DFT results

[HSE06 on r2SCAN geometries] amorphous In-Ga-Zn-O (In:Ga:Zn = 1:4:1), H atom (of a hydroxyl; nearest O at 0.994 and 1.70 Å; its O has Ga at 1.86 Å (which has 4 O), In at 2.11 Å (5 O)) at interstitial H (charge -1; as a hydroxyl; nearest metals Ga at 2.4 Å, In at 2.4 Å, Ga at 2.6 Å, Ga at 2.7 Å and Ga at 3.3 Å) (remark: such values missed their lab check, which had only other elements; a learned potential made the glass; metals trap two of the electrons, and in HSE06 such forms are almost never as stable as charge +1; includes a lasting rearrangement of the glass): quadrupole coupling C_Q of ²H = 0.209 MHz, field-gradient asymmetry η = 0.13
[DFT-r2SCAN] low-density a-InGaZnO4 model with ρ = 5.24 g·cm⁻³, H atom (neighbours Ga at 1.61 Å (which has 3 O), In at 2.25 Å (5 O); nearest O at 2.68 and 2.69 Å; H at 2.23 Å) at an O vacancy holding two H (charge 0; as two H on metals; the missing O was bonded to 2 In and 1 Ga; nearest metals Ga at 1.8 Å, In at 2.3 Å, In at 2.4 Å, Ga at 3.2 Å and Ga at 3.4 Å) (remark: such values missed their lab check, which had only other elements; a learned potential made the glass): quadrupole coupling C_Q of ²H = 0.071 MHz, field-gradient asymmetry η = 0.12
[LAK on r2SCAN geometries] amorphous In-Ga-Zn oxide (In:Ga:Zn = 4:2:3), H atom (neighbours In at 1.83 Å (which has 5 O), In at 2.09 Å (3 O); nearest O at 2.43 and 2.53 Å) at an O vacancy holding one H (charge -1; as H on metal; the missing O was bonded to 3 In; nearest metals In at 1.4 Å, In at 2.1 Å, In at 2.3 Å, Zn at 2.9 Å and Zn at 3.3 Å) (remark: such values missed their lab check, which had only other elements; a learned potential made the glass; it may ionize in a larger cell; metals trap two of the electrons, and in HSE06 such forms are almost never as stable as charge +1): quadrupole coupling C_Q of ²H = 0.053 MHz, field-gradient asymmetry η = 0.19
[LAK on r2SCAN geometries] amorphous Ga-Zn-O with Ga:Zn = 2:1, H atom (neighbours Zn at 1.58 Å (which has 2 O), Zn at 1.69 Å (3 O); nearest O at 2.47 and 2.68 Å) at interstitial H (charge -1; as H on metal; nearest metals Zn at 1.6 Å, Zn at 1.7 Å, Zn at 2.4 Å, Zn at 2.8 Å and Ga at 3.5 Å) (remark: such values missed their lab check, which had only other elements; a learned potential made the glass; usually not the lowest form at this charge; includes a lasting rearrangement of the glass): quadrupole coupling C_Q of ²H = 0.068 MHz, field-gradient asymmetry η = 0.52
[HSE06 on r2SCAN geometries] amorphous In-Ga-Zn-O (In:Ga:Zn = 2:1:1), H atom (of a hydroxyl; nearest O at 0.976 and 1.93 Å; its O has In at 2.07 Å (which has 5 O), Zn at 2.15 Å (4 O)) at an O vacancy holding two H (charge +2; as one H on metal and a hydroxyl; the missing O was bonded to 2 In and 2 Zn; nearest metals Zn at 1.9 Å, In at 2.2 Å, In at 2.2 Å, Zn at 2.6 Å and Zn at 3.5 Å) (remark: such values missed their lab check, which had only other elements; a learned potential made the glass): quadrupole coupling C_Q of ²H = 0.261 MHz, field-gradient asymmetry η = 0.07
[DFT-r2SCAN] amorphous In-Ga-Zn-O (In:Ga:Zn = 2:3:1), H atom (neighbours In at 1.79 Å (which has 4 O), In at 2.06 Å (5 O); nearest O at 2.49 and 2.63 Å) at interstitial H (charge -1; as H on metal; nearest metals In at 1.8 Å, In at 2.1 Å, Ga at 2.9 Å, In at 3.0 Å and Ga at 3.4 Å) (remark: such values missed their lab check, which had only other elements; a learned potential made the glass; usually not the lowest form at this charge): quadrupole coupling C_Q of ²H = 0.064 MHz, field-gradient asymmetry η = 0.10
[HSE06 on r2SCAN geometries] amorphous In-Zn-O with In:Zn = 5:1, H atom (of a hydroxyl; nearest O at 1.001 and 1.68 Å; its O has In at 2.14 Å (which has 5 O), In at 2.22 Å (6 O), In at 2.33 Å (5 O)) at interstitial H (charge +1; as a hydroxyl; nearest metals In at 2.5 Å, In at 2.6 Å, In at 2.7 Å, In at 2.9 Å and In at 3.0 Å) (remark: such values missed their lab check, which had only other elements; a learned potential made the glass): quadrupole coupling C_Q of ²H = 0.190 MHz, field-gradient asymmetry η = 0.02
[HSE06 on r2SCAN geometries] amorphous In-Ga-Zn oxide (In:Ga:Zn = 2:1:3), H atom (neighbours Zn at 1.58 Å (which has 3 O), Zn at 1.86 Å (4 O); nearest O at 2.38 and 2.58 Å) at interstitial H (charge -1; as H on metal; nearest metals Zn at 1.6 Å, Zn at 1.9 Å, Zn at 2.8 Å, Zn at 3.0 Å and In at 3.1 Å) (remark: such values missed their lab check, which had only other elements; a learned potential made the glass; the structure isn't a minimum in HSE06; usually not the lowest form at this charge): quadrupole coupling C_Q of ²H = 0.087 MHz, field-gradient asymmetry η = 0.10
[LAK on r2SCAN geometries] amorphous In-Zn-O with In:Zn = 1:2, H atom (of a hydroxyl; nearest O at 0.989 and 1.83 Å; its O has Zn at 1.99 Å (which has 4 O), Zn at 2.13 Å (4 O), In at 2.29 Å (6 O)) at interstitial H (charge +1; as a hydroxyl; nearest metals Zn at 2.5 Å, Zn at 2.5 Å, In at 2.7 Å, In at 2.9 Å and Zn at 3.1 Å) (remark: such values missed their lab check, which had only other elements; a learned potential made the glass; includes a lasting rearrangement of the glass): quadrupole coupling C_Q of ²H = 0.222 MHz, field-gradient asymmetry η = 0.05
[LAK on r2SCAN geometries] amorphous In-Ga oxide (In:Ga = 2:1), H atom (neighbours In at 1.76 Å (which has 5 O), In at 2.22 Å (6 O); nearest O at 2.16 and 2.41 Å) at interstitial H (charge -1; as H on metal; nearest metals In at 1.8 Å, In at 2.2 Å, Ga at 2.3 Å, In at 2.6 Å and Ga at 3.5 Å) (remark: such values missed their lab check, which had only other elements; a learned potential made the glass; usually not the lowest form at this charge): quadrupole coupling C_Q of ²H = 0.052 MHz, field-gradient asymmetry η = 0.33
[LAK on r2SCAN geometries] amorphous In-Ga-Zn-O (In:Ga:Zn = 5:1:6), H atom (of a hydroxyl; nearest O at 0.978 and 2.03 Å; its O has Zn at 2.03 Å (which has 4 O), Ga at 2.08 Å (5 O), In at 2.51 Å (5 O)) at interstitial H (charge -1; as a hydroxyl; nearest metals Zn at 2.4 Å, Ga at 2.5 Å, Zn at 2.6 Å, In at 2.8 Å and In at 3.0 Å) (remark: such values missed their lab check, which had only other elements; a learned potential made the glass; it may ionize in a larger cell; metals trap two of the electrons, and in HSE06 such forms are almost never as stable as charge +1): quadrupole coupling C_Q of ²H = 0.258 MHz, field-gradient asymmetry η = 0.03
[LAK on r2SCAN geometries] amorphous In-Ga-Zn-O (In:Ga:Zn = 4:1:1), H atom (neighbours In at 1.75 Å (which has 3 O); nearest O at 2.56 and 2.70 Å) at an O vacancy holding one H (charge -1; as H on metal; the missing O was bonded to 3 In and 1 Ga; nearest metals In at 2.2 Å, In at 2.2 Å, Ga at 2.6 Å, In at 2.9 Å and In at 3.0 Å) (remark: such values missed their lab check, which had only other elements; a learned potential made the glass; metals trap two of the electrons, and in HSE06 such forms are almost never as stable as charge +1; includes a lasting rearrangement of the glass): quadrupole coupling C_Q of ²H = 0.063 MHz, field-gradient asymmetry η = 0.17